Computed values

Calculations on amorphous InGaZnO₄ with a low mass density of 5.53 g cm⁻³ (pristine) with HSE06 ΔSCF on r²SCAN geometries (remark: such values missed their lab check; a learned potential made the glass) yield a change in the mean binding-energy difference O 1s less In 3d (relative to crystalline In2O3, highest of 8 quenched samples) of 0.23 eV, a 1σ spread of the change in the mean binding energy difference (O 1s − In 3d) across 8 quenched samples of 0.10 eV, a change in the mean binding-energy difference O 1s less Zn 2p (relative to crystalline ZnO, mean over 8 quenched samples) of -0.27 eV, a change in the mean binding-energy difference O 1s less Zn 2p (relative to crystalline ZnO, lowest of 8 quenched samples) of -0.40 eV, a change in the mean binding-energy difference O 1s less Zn 2p (relative to crystalline ZnO, highest of 8 quenched samples) of -0.10 eV and a 1σ spread of the change in the mean binding energy difference (O 1s − Zn 2p) across 8 quenched samples of 0.11 eV.
With r²SCAN+rVV10, we obtain for the reaction P=O + H2O → P(OH)-OH of one molecule with one P=O bond in phosphorus-doped oxide (PSG) with 1 P per 8 Si (Si₃₂P₄O₇₄ cell) (at one representative 1.45 Å bond, attacked P with P–O bond lengths of 1.45, 1.55, 1.55 and 1.59 Å, double-bonded O bound to 1 P) (remark: this method missed its lab check on reaction energies; the glass is a bond-switching model) a G(products) − G(reactants) at 25 °C with each gas at 1 bar of 0.97 eV, a G(products) − G(reactants) at 400 °C with each gas at 1 bar of 1.61 eV and a G(products) − G(reactants) at 900 °C with each gas at 1 bar of 2.42 eV.
With B2GP-PLYP-D3(BJ)//ωB97X-D3(BJ), we obtain for the gas-phase dissociative electron attachment e⁻ + SiMe3(NCO) → SiMe3 + NCO⁻ (remark: not checked against measurements) a 0 K thermochemical limit for the reaction of 1.86 eV.
With r²SCAN+rVV10, we obtain for the reaction N-H* + hexyne → N-(hexyne·H)* (hexyne = 3-hexyne) on amorphous Si₃N₄, surface groups: 4.3 NH₂/nm² + 4.3 NH/nm² (surface cell area 1.16 nm²) (remark: its edge-sharing tetrahedra may be unusually reactive; one patch of a glass that a learned potential made; the slab has a lower form) a r(H–C) for the bond formed, product structure of 1.09 Å and a r(C–N) for the bond formed, product structure of 1.40 Å.
With LAK on r²SCAN geometries, we obtain for a Ga atom (neighbours O at 1.86, 1.86, 1.87 and 1.92 Å; H at 1.99 Å; nearest metal Zn at 2.89 Å; 1.99 Å from the defect) at interstitial H (charge 0; as H on metal; nearest metals Zn at 1.7 Å, Ga at 2.0 Å, In at 2.9 Å, In at 3.0 Å and Ga at 3.2 Å) in In-Ga-Zn oxide (amorphous, 2:1:2 metal atomic ratio) (remark: a learned potential made the glass; the structure isn't a minimum in HSE06; this form is never the stable one in HSE06) a N_s↑ − N_s↓ in the atom's PAW sphere of -0.007 electrons, a p component of the local spin magnetization in the PAW sphere of -0.010 electrons and a d-orbital spin population in the atom's PAW sphere of 0.005 electrons.
With PBEsol on HSE06+D3(BJ) geometries, we obtain for the mean line of the regular Al atoms inside the amorphous Al2O3 in a stack of a-Al₂O₃/SnO(001) (remark: one small model of the interface; the frozen core made Al's shifts 12% off in test molecules) a 1σ site-to-site variation in initial-state ΔBE(Al 2p) of 0.32 eV.
With rev-vdW-DF2, we obtain for Ru(chd)(CO)3 adsorbed on Ru(0001) (chd: 1,3-cyclohexadiene) (remark: this method missed its lab check on binding energies) a G_ads (harmonic), 10 Pa, 200 °C of -2.14 eV, a G_ads (harmonic), 10 Pa, 300 °C of -1.80 eV and a G_ads (harmonic), 10 Pa, 400 °C of -1.46 eV.
With r²SCAN-D4//ωB97X-D3(BJ), we obtain for the gas-phase dissociative ionization e⁻ + ZnMe(NC4H8) → Zn(NC4H8) + CH3⁺ + 2 e⁻ (ligand: pyrrolidino) (remark: not checked against measurements) a 0 K thermochemical limit for the reaction of 13.12 eV.
Calculations on the gas-phase ion-pair formation e⁻ + SiMe(OH)2 → SiMe(OH)⁺ + OH⁻ + e⁻ with CCSD(T)//ωB97X-D3(BJ) (remark: not checked against measurements) yield a 0 K thermochemical limit for the reaction of 10.36 eV.
Calculations on Ni(tmeda)Cl2 adsorbed on Al/Ni-terminated NiAl(110) precovered with 12.2 Al per nm² (1.64 nm² cell, tmeda: tetramethylethylenediamine) with r²SCAN+rVV10//rev-vdW-DF2 (remark: the same calculation in rev-vdW-DF2 missed its lab check on clean surfaces; an adsorbed state may be short-lived; it may split as it lands; may be bound too weakly, as this method favours another spin) yield an E_ads (negative if bound) of -1.83 eV and an adsorption energy relative to that on the clean surface (positive = destabilized) of -0.38 eV.
With HSE, we obtain for Cr at the Si position (CrSi) in α-quartz SiO₂ (spin-polarized, total moment 2 μB at charge state 0 and 3 μB at charge state -1) (remark: such energies were too low in their lab check) a vertical emission energy for radiative electron capture at charge state 0 of 1.51 eV, an E_opt (vertical), electron photoionization to the conduction band from charge -1 of 4.73 eV, a vertical transition energy for radiative hole capture, initial charge state -1 of 3.10 eV and a vertical valence-band-to-defect transition energy, initial charge 0 of 6.31 eV.
With a collision-limit estimate on CCSD(T)//PBE0-D3(BJ), we obtain for the gas-phase reaction InCp → In + Cp (remark: not checked against measurements; spin-orbit coupling is treated only roughly) a log₁₀ of the upper-bound high-pressure-limit rate coefficient in s⁻¹ at 200 °C of -17.3, a log₁₀ of the upper-bound high-pressure-limit rate coefficient in s⁻¹ at 300 °C of -11.3 and a log₁₀ of the upper-bound high-pressure-limit rate coefficient in s⁻¹ at 400 °C of -7.1.